PBEsol on r2SCAN geometries gives Zr-site Cu in amorphous ZrB2 (mean over sites) (remark: not checked against measurements; a learned potential made the glass; some hops differ from the host atom's; sites were chosen for an easy hop of the host's atom) an attractive interaction energy with a neighbouring Zr vacancy (negative if repulsive) of 0.19 eV.